Calculated properties

At the r2SCAN+rVV10//rev-vdW-DF2 level, *Al(C2H5)2 + *Ti(CH3)Cl3 → *Al(C2H5)2Cl + *Ti(CH3)Cl2 on Al-terminated Al3Ti(110) (remark: the same calculation in rev-vdW-DF2 missed its lab check; may include the slab's own magnetism; further bonds break past the saddle) shows an activation energy relative to the separately adsorbed reactants of 0.53 eV.
At the DD-PBE0 on HSE06 geometries level, a substitutional manganese impurity at the tin site in rutile O2Sn (charge 0, spin 3/2, about D2h symmetry) shows a net spin magnetization summed over all Mn sites of 3.05 electrons, a net spin magnetization summed over all O sites of -0.08 electrons and a net spin magnetization summed over all Sn sites of 0.03 electrons.
At the r2SCAN+rVV10 level, Ni_5 adsorbed on the (2×1) O/W(110) surface with 0.50 ML O in triply coordinated sites (remark: this method missed its lab check; reactions weren't searched for, so a lower one may exist) shows an energy of the configuration with broken surface bonds relative to the lowest-energy intact one of -1.23 eV.
At the ωB97M-V/SMD//B3LYP-D4 level, Si–Ge bond cleavage in SiH(GeH3)(OH)-GeH3 (a cluster model of SiGe) by HF together with H3O⁺ in aqueous solution (3 further explicit waters, etchant at 1 mol/L, its parts already together, associative path) (remark: this method missed its lab check; ωB97M-V's barriers for Ge and SiGe are far above those from measured etch rates) shows a gas-phase electronic contribution to the activation free energy at 25 °C of 132.6 kJ/mol, a continuum solvation term of the activation Gibbs energy ΔG‡ at 25 °C of -111.2 kJ/mol, a ΔZPVE term in ΔG‡ (25 °C) of 13.8 kJ/mol, a thermal correction to ΔH‡ at 25 °C (ZPE not included) of 0.0 kJ/mol and an entropy correction (-TΔS) to the Gibbs activation energy at 25 °C of 55.3 kJ/mol.
According to transition-state theory on r2SCAN+rVV10, the reaction Si-C + H2S → Si-SH + H-C of one molecule with one Si-C bond in amorphous SiOC (9 at.% C, no H, modeled as Si42C10O64) (at one 1.97 Å bond picked for a low product, with the attacked Si bonded to 3 O and 1 C, and the leaving C to 4 Si at angles of 100°, 110° and 111° to the bond) (remark: not checked against measurements; the glass is a bond-switching model; the highest of 2 saddles; no tunnelling or back reaction) has a base-10 logarithm of the ZPE-inclusive rate prefactor in s⁻¹ at 900 °C of 10.8.
According to DD-r2SCAN, an arsenic vacancy defect adjacent to a hydrogen interstitial in ZB AsGa (net spin 0 μB at charge +2 and 1 μB at charge +1, in a metastable form at charge +1) (remark: one charge is never the lowest (negative U); other motions may carry the capture; such barriers missed their lab check, and real ones can be far lower) has a Marcus barrier for electron capture in charge state +2 of 0.01 eV.
According to ωB97M-V//r2SCAN+rVV10, the reaction O-WF5* + H2 → O-WHF4* + HF (co-reactant's ligand exchange; following O-H* + WF6 → O-WF5* + HF; the grafted W is bonded to one O of the surface) on hydroxylated α-cristobalite SiO2(101) with 4.9 single silanols per nm² (1.63 nm² cell) (remark: not checked against measurements) has an adsorption energy before reaction (negative if bound) of -0.09 eV, an overall reaction energy, from separated reactants to separated products of 1.29 eV, an E(adsorbed products) − E(separated reactants), before desorption of 0.78 eV and a desorption energy of the gas-phase product of 0.51 eV.
According to r2SCAN+rVV10//rev-vdW-DF2, the elementary step *SiHCl3 → *SiCl3 + *H on Si-terminated C54-TiSi2(111) in the presence of 1.7 preadsorbed C6H6 per nm² (1.82 nm² cell) (remark: the same calculation in rev-vdW-DF2 missed its lab check on clean surfaces' barriers; an adsorbed state may be short-lived; no saddle, as the path falls straight to the products) has a maximum energy along the proposed reaction path, relative to the adsorbed reactant of 0.03 eV.
According to ωB97X-D3(BJ), gaseous Pt(CO)2(NCMe) (name: (acetonitrile)dicarbonylplatinum) has a ZPE of 1.721 eV.
According to r2SCAN+rVV10 on rev-vdW-DF2 geometries, an ordered monolayer of the phosphonic acid C4H11O3P (R-PO(OH)2 → RPO3H* + H*, R = butyl, H* on a surface anion) on clean rutile GeO2(110) slab (2.8 molecules per nm², 1 per cell) (remark: not checked against measurements; sensitive to the slab's thickness) has an energy of reaction per attached molecule starting from the unfunctionalised substrate and the gas (negative if downhill) of -3.70 eV.
At the RPBE//rev-vdW-DF2 level, the reaction MoH2(EtCp)2* → MoH2(cyclo[C(CHCH3)CHCHCHCH])(EtCp)* + H* on Mo(110) precovered with 9.1 NH per nm² (1.75 nm² cell) (remark: the layer has a lower arrangement that the search missed; the layer rearranges into a higher form than its reference, and a lower one may exist) shows an energy of the activated complex relative to the reactant in the gas phase of 1.67 eV and a ΔΔE_TS (covered − clean, each vs. gas phase) of 3.37 eV.
At the LC-ωPBE-D3(BJ)/SMD//B3LYP-D4 level, water attack on cluster-modeled Ta2O5 (TaO(OH)2-OTaO(OH)2) with Ta-O bond rupture in aqueous solution (4 further explicit waters, in pure water, hydrolysis) (remark: this method missed its lab check; includes the metal's uptake of water; the metal may hold too few waters; forms with a further bridge, which can be much lower, were left out) shows a ΔGRC relative to isolated reactants (T = 25 °C) of -105.7 kJ/mol, a relative Gibbs free energy of the Ta–O cleavage TS at 25 °C (separated reactants = 0) of -39.8 kJ/mol and a relative free energy of the product complex (PC) at 25 °C, with the sum of the isolated reactants set to zero of -67.5 kJ/mol.
At the PBE0-D3(BJ)/SMD//B3LYP-D4 level, the aqueous cleavage of the Si-N bond of SiCl(OH)2-NHSiH3 (a cluster model of nitride with leftover Cl) by HF with H3PO4 (3 further explicit waters, etchant at 1 mol/L, its parts already together, associative path) (remark: this method missed its lab check; ωB97M-V's Si-N barriers are far below those from measured etch rates) shows a free energy of activation ΔG_act (25 °C, max. rise from reactants or any prior minimum) of 50.5 kJ/mol and a log10 k (Eyring, per bond, k in s⁻¹, 25 °C, 1 M preassociated etchant) of 3.9.
At the r2SCAN with a full core hole level, an O atom (neighbours Ga at 1.79 Å (which has 4 O), In at 2.15 Å (6 O), In at 2.16 Å (6 O); 3.67 Å from the defect) at an O vacancy (charge 0; the missing O was bonded to 1 In and 2 Zn; nearest metals In at 1.2 Å, Zn at 2.3 Å, Zn at 2.4 Å, In at 3.0 Å and Zn at 3.1 Å) in amorphous In-Ga-Zn-O (In:Ga:Zn = 2:1:3) (1 eV broadening, energy scale calibrated to ZnO's measured peak) (remark: such values missed their lab check; a learned potential made the glass; includes a lasting rearrangement of the glass) shows an oxygen K-edge photoabsorption onset (defined by σ reaching 0.25 Mb) of 531.90 eV, an O K-edge XAS centroid (528–548 eV) of 538.17 eV, an O K-edge NEXAFS peak position (1st of 3) of 534.0 eV, a photon energy of O K-edge absorption peak 2 of 3 of 537.5 eV and an O K-edge absorption peak energy (3rd of 3 peaks) of 539.2 eV.
At the r2SCAN level, an O atom (bonded to 3 In and 1 Ga; 3.84 Å from the defect) at an O vacancy holding two H (charge 0; as two H on metals; the missing O was bonded to 2 In and 2 Ga; nearest metals In at 1.9 Å, Ga at 2.1 Å, In at 2.1 Å, Ga at 2.9 Å and Ga at 3.4 Å) in amorphous In-Ga mixed oxide with a molar In-to-Ga ratio of 2:1 (remark: not checked against measurements; a learned potential made the glass; includes a lasting rearrangement of the glass; with the core hole its sign may differ) shows an initial-state O 1s core-level binding energy shift relative to the O average in the defect-free film of -0.34 eV and a defect-induced initial-state shift in the O 1s binding energy of the same atom of -0.19 eV.
According to r2SCAN, Ti substituting for Al at the Σ5 (210)[001] symmetric tilt grain boundary in CsCl-type RuAl (substituting for Al 3.6 Å from the boundary plane, one solute atom per 1.19 nm²) (remark: not checked against measurements) has a solute segregation energy, referenced to a substitutional site in bulk RuAl (negative values favour segregation) of 0.15 eV.
At the r2SCAN on HSE06 geometries level, C on B's site next to interstitial H in BN (F-43m) (charge +1, spin 1/2, about C3v symmetry, nucleus: B with 4 N at 1.53 to 1.57 Å, 2.3 Å from the atom with the most spin, mean of 3 alike) shows an e²qQ/h for ¹¹B of 0.63 MHz and a spin-up minus spin-down electron count in the atom's Voronoi cell of 0.020 electrons.
At the CCSD(T)//ωB97X-D3(BJ) level, heterolytic Hf–iPr cleavage of gas-phase Hf(iPr)Cl3 by electron impact, yielding HfCl3⁻ and the 2-propyl cation with the electron scattered (remark: not checked against measurements) shows a thermochemical threshold at 0 K of 9.01 eV.
According to ωB97M-V/SMD//B3LYP-D4 with 12 explicit outer waters and a learned potential's vibrations, the aqueous conversion of [Ru(C10H12N2O8)(OH)]²⁻ (octahedral, doublet, ligand bound by 2 amine N and 3 carboxyl O) to [Ru(C10H12N2O8)(OH)(H2O)]²⁻ (octahedral, doublet, ligand bound by 2 amine N and 2 carboxyl O) (balanced by liquid water; ligand, in any protonation state: ethylenediaminetetraacetate) (remark: not checked against measurements; unsure by about 10 kJ/mol) has a change in standard Gibbs free energy at 25 °C of 4.0 kJ/mol.
At the optB88-vdW//rev-vdW-DF2 level, AlH(CH3) adsorbed on Al/Ni-terminated NiAl(110) precovered with 1.2 iPr-dad per nm² (1.64 nm² cell, iPr-dad: 1,4-diisopropyl-1,4-diazabutadiene) (remark: the same calculation in rev-vdW-DF2 missed its lab check on clean surfaces) shows an E_form (ref. Al(s), CH4(g)) of -0.58 eV.
At the r2SCAN level, an extra Co atom in amorphous HfAl2O5 (charge 0, mean over cells' lowest sites) (remark: this method missed its lab check; a learned potential made the glass) shows a minimum interatomic distance to Co of 1.98 Å.
At the r2SCAN on r2SCAN+rVV10 geometries level, a Mg atom (in C5H5Mg; bonded to 5 C, and to 3 N of the surface) of the adsorbed product of the step N-H* + MgCp2 → N-Mg(C5H5)* + CpH on TiN(111), with a full layer of NH in the places of the next N (coverage 1.08 per nm²) (remark: an idealized termination; the product may have lower forms) shows a Q_Bader of Mg (ground state) of 1.65 e, a final-state Bader charge of Mg, including the core-hole charge of 2.14 e and a Bader electrons gained by the adsorbate upon core-hole creation (overestimates the charge transfer) of 0.42.
According to PBEsol on HSE06 geometries, interstitial Mo in α-Al2O3 (R-3c) (charge +2, spin 1, about S6 symmetry, nucleus: Mo with 6 O at 2.07 Å and 2 Al at 2.30 Å, part of the defect and with the most spin) has a spin-up minus spin-down electron count in the atom's Voronoi cell of 1.455 electrons.
At the r2SCAN level, vacancy-mediated vanadium diffusion on the tantalum sublattice in Ta (Im-3m, #229) (path: the lowest for long-range travel) (remark: a rival form or path lies close; the same calculation in PBEsol missed its lab check) shows a pressure derivative of the migration barrier, dE_m/dP of 1.8 Å3, a dE_m/dε for in-plane biaxial strain, (110) plane (ε > 0 in tension, min. over orientations) of -37 meV/%, a dE_m/dε for in-plane biaxial strain, (110) plane (ε > 0 in tension, max. over orientations) of -7 meV/% and a change in migration barrier per unit tensile strain, uniaxial stress along [100] of -6 meV/%.